Simulation summary

D513 Ni2Al3(11-20) with one adsorbed H atom per cell, surface cell area 135 Å²; r2SCAN; d_Ni-H (mean, added atom–substrate bonds) 1.66 Å